Calculated properties

gaseous RhOCl2, name: dichlorooxorhodium / binary-encounter-Bethe (BEB) theory on G0W0 levels//ωB97X-D3(BJ) (remark: not checked against measurements) / total electron-impact ionization cross section at 12 eV 0.226 Å² / total electron-impact ionization cross section at 15 eV 1.66 Å² / total electron-impact ionization cross section at 20 eV 4.64 Å² / total electron-impact ionization cross section at 30 eV 8.71 Å² / total electron-impact ionization cross section at 50 eV 12.2 Å² / total electron-impact ionization cross section at 70 eV 13.0 Å²